Computed values

Crystal  Space group  System  Theory  Remark  Result
wurtzite AlN  P63mc  B on Al's site next to B on Al's site, charge +1, C1 symmetry, atom: the defect's B with the longer distance to its nearest N, with 4 N as neighbours  DFT-r2SCAN  -  ω_E (stiffest axis, all other atoms clamped) 707 1/cm; middle principal Einstein frequency of the atom with the rest of the lattice held fixed 641 1/cm; single-atom vibrational frequency in the softest direction with all other atoms frozen 572 1/cm
rhombohedral LaAlO₃  No. 167  silicon substituting for aluminum next to magnesium substituting for aluminum (Si_Al–Mg_Al), charge 0, C1 symmetry, atom: the defect's Si, with 6 O as neighbours  DFT-r2SCAN  -  ω_E (stiffest axis, all other atoms clamped) 543 1/cm; middle principal Einstein frequency of the atom with the rest of the lattice held fixed 473 1/cm; single-atom vibrational frequency in the softest direction with all other atoms frozen 467 1/cm
cubic diamond (C)  -  substitutional tin atom next to a substitutional nitrogen atom (Sn_C–N_C), charge 0, Cs symmetry, atom: the defect's N, with 2 C and 1 Sn as neighbours  PBEsol at r2SCAN's lattice  -  ω_E (stiffest axis, all other atoms clamped) 1036 1/cm
wurtzite ZnO  P63mc  P on O's site, charge -1, C3v symmetry, atom: the defect's P, with 4 Zn as neighbours  DFT-r2SCAN  -  ω_E (stiffest axis, all other atoms clamped) 379 1/cm; middle principal Einstein frequency of the atom with the rest of the lattice held fixed 378 1/cm; single-atom vibrational frequency in the softest direction with all other atoms frozen 368 1/cm
cubic GaAs  -  silicon substituting for gallium next to nitrogen substituting for arsenic (Si_Ga–N_As), charge -1, Cs symmetry, atom: the defect's Si, with 1 N, 1 Ga and 2 As as neighbours  DFT-r2SCAN  -  ω_E (stiffest axis, all other atoms clamped) 473 1/cm; middle principal Einstein frequency of the atom with the rest of the lattice held fixed 290 1/cm; single-atom vibrational frequency in the softest direction with all other atoms frozen 272 1/cm
4H-SiC  No. 186  beryllium substituting for silicon (Be_Si), 4H polytype, charge -2, C3v symmetry, atom: the defect's Be, with 4 C as neighbours  DFT-r2SCAN  -  ω_E (stiffest axis, all other atoms clamped) 560 1/cm; middle principal Einstein frequency of the atom with the rest of the lattice held fixed 558 1/cm; single-atom vibrational frequency in the softest direction with all other atoms frozen 550 1/cm
HfO₂ (hafnium oxide)  No. 29  interstitial hydrogen atom next to magnesium substituting for hafnium (Hᵢ–Mg_Hf), charge -1, C1 symmetry, atom: the defect's H, with 1 O and 1 Hf as neighbours  DFT-r2SCAN  -  ω_E (stiffest axis, all other atoms clamped) 3544 1/cm; middle principal Einstein frequency of the atom with the rest of the lattice held fixed 874 1/cm; single-atom vibrational frequency in the softest direction with all other atoms frozen 658 1/cm
Si2N2O  Cmc21  Al on Si's site next to P on Si's site, charge 0, C1 symmetry, atom: the defect's P, with 1 O and 3 N as neighbours  RPBE at r2SCAN's lattice  -  ω_E (stiffest axis, all other atoms clamped) 725 1/cm
α-quartz GeO₂  -  interstitial hydrogen atom next to a vacant germanium site (Hᵢ–Va_Ge), charge -1, C1 symmetry, atom: the defect's H, with 1 O as neighbours  DFT-r2SCAN  -  ω_E (stiffest axis, all other atoms clamped) 2720 1/cm; middle principal Einstein frequency of the atom with the rest of the lattice held fixed 1186 1/cm; single-atom vibrational frequency in the softest direction with all other atoms frozen 875 1/cm
HfZrO₄ (hafnium zirconium oxide)  No. 7  carbon substituting for oxygen next to aluminum substituting for zirconium (C_O–Al_Zr), polar orthorhombic phase, Hf and Zr in alternate (001) planes, charge +3, at a 3-fold site of O, C1 symmetry, atom: the defect's Al, with 4 O, 1 C, 1 Hf and 1 Zr as neighbours  DFT-r2SCAN  -  ω_E (stiffest axis, all other atoms clamped) 552 1/cm; middle principal Einstein frequency of the atom with the rest of the lattice held fixed 495 1/cm; single-atom vibrational frequency in the softest direction with all other atoms frozen 373 1/cm
BN  F-43m  C on B's site next to Mg on B's site, charge 0, Cs symmetry, atom: the defect's C, with 4 N as neighbours  PBEsol at r2SCAN's lattice  -  ω_E (stiffest axis, all other atoms clamped) 1015 1/cm
monoclinic ZrO₂  -  native oxygen interstitial (Oᵢ), charge -2, C1 symmetry, atom: the defect's O, with 3 Zr and 4 O as neighbours  DFT-r2SCAN  -  ω_E (stiffest axis, all other atoms clamped) 570 1/cm; middle principal Einstein frequency of the atom with the rest of the lattice held fixed 529 1/cm; single-atom vibrational frequency in the softest direction with all other atoms frozen 329 1/cm; highest single-atom vibrational wavenumber in a 72-site cell with one k-point and all other atoms frozen 550 1/cm
zircon-type HfSiO₄  -  phosphorus substituting for silicon next to fluorine substituting for oxygen (P_Si–F_O), charge -4, C1 symmetry, atom: the defect's P, with 1 O, 1 Si and 1 Hf as neighbours  DFT-r2SCAN  -  ω_E (stiffest axis, all other atoms clamped) 562 1/cm; middle principal Einstein frequency of the atom with the rest of the lattice held fixed 478 1/cm; single-atom vibrational frequency in the softest direction with all other atoms frozen 356 1/cm
zircon-type ZrSiO₄  -  interstitial hydrogen atom next to a vacant oxygen site (Hᵢ–Va_O), charge +1, Cs symmetry, atom: the defect's H, with 1 Si and 1 Zr as neighbours  DFT-r2SCAN  the H fills the vacancy  ω_E (stiffest axis, all other atoms clamped) 2013 1/cm; middle principal Einstein frequency of the atom with the rest of the lattice held fixed 959 1/cm; single-atom vibrational frequency in the softest direction with all other atoms frozen 750 1/cm
c-Si  -  substitutional sulfur atom next to a substitutional bismuth atom (S_Si–Bi_Si), charge +1, C3v symmetry, atom: the defect's S, with 3 Si as neighbours  HSE06 at r2SCAN's lattice  -  highest single-atom vibrational wavenumber in a 64-site cell with one k-point and all other atoms frozen 310 1/cm
beta-Ga2O3  C2/m  Be on Ga's site next to a vacancy of O, charge -1, at a 6-fold site of Ga and a 3-fold site of O, C1 but nearly Cs symmetry, atom: the defect's Be, with 3 O as neighbours  DFT-r2SCAN  -  ω_E (stiffest axis, all other atoms clamped) 784 1/cm; middle principal Einstein frequency of the atom with the rest of the lattice held fixed 756 1/cm; single-atom vibrational frequency in the softest direction with all other atoms frozen 414 1/cm
2H-MoS₂  No. 194  selenium substituting for sulfur next to nitrogen substituting for sulfur (Se_S–N_S), 2H polytype, at the measured lattice, charge 0, C1 symmetry, atom: the defect's N, with 3 Mo as neighbours  DFT-r2SCAN  -  ω_E (stiffest axis, all other atoms clamped) 567 1/cm; middle principal Einstein frequency of the atom with the rest of the lattice held fixed 547 1/cm; single-atom vibrational frequency in the softest direction with all other atoms frozen 541 1/cm
hexagonal GaN  -  phosphorus substituting for nitrogen next to lithium substituting for gallium (P_N–Li_Ga), charge -2, C3v symmetry, atom: the defect's Li, with 3 N and 1 P as neighbours  DFT-r2SCAN  -  ω_E (stiffest axis, all other atoms clamped) 538 1/cm; middle principal Einstein frequency of the atom with the rest of the lattice held fixed 495 1/cm; single-atom vibrational frequency in the softest direction with all other atoms frozen 489 1/cm
β-Si₃N₄  -  antisite silicon on the nitrogen sublattice next to germanium substituting for silicon (Si_N–Ge_Si), charge +2, Cs symmetry, atom: the defect's Si, with 4 N and 1 Si as neighbours  DFT-r2SCAN  -  ω_E (stiffest axis, all other atoms clamped) 705 1/cm; middle principal Einstein frequency of the atom with the rest of the lattice held fixed 589 1/cm; single-atom vibrational frequency in the softest direction with all other atoms frozen 469 1/cm
zinc-blende InP  -  silicon substituting for indium next to magnesium substituting for indium (Si_In–Mg_In), charge 0, Cs symmetry, atom: the defect's Mg, with 4 P as neighbours  DFT-r2SCAN  further local modes may be missing  ω_E (stiffest axis, all other atoms clamped) 283 1/cm; middle principal Einstein frequency of the atom with the rest of the lattice held fixed 270 1/cm; single-atom vibrational frequency in the softest direction with all other atoms frozen 253 1/cm
2H-WSe₂  No. 194  vacant selenium site next to nitrogen substituting for selenium (Va_Se–N_Se), 2H polytype, at the measured lattice, charge +1, C3v symmetry, atom: the defect's N, with 3 W as neighbours  DFT-r2SCAN  -  ω_E (stiffest axis, all other atoms clamped) 710 1/cm; middle principal Einstein frequency of the atom with the rest of the lattice held fixed 705 1/cm; single-atom vibrational frequency in the softest direction with all other atoms frozen 406 1/cm
C-type Sc₂O₃  -  aluminum substituting for scandium (Al_Sc), charge -1, C1 but nearly S6 symmetry, atom: the defect's Al, with 6 O as neighbours  RPBE at r2SCAN's lattice  -  ω_E (stiffest axis, all other atoms clamped) 405 1/cm
A-La₂O₃  -  yttrium substituting for lanthanum next to aluminum substituting for lanthanum (Y_La–Al_La), charge 0, C1 but nearly Cs symmetry, atom: the defect's Al, with 4 O as neighbours  DFT-r2SCAN  -  ω_E (stiffest axis, all other atoms clamped) 523 1/cm; middle principal Einstein frequency of the atom with the rest of the lattice held fixed 489 1/cm; single-atom vibrational frequency in the softest direction with all other atoms frozen 455 1/cm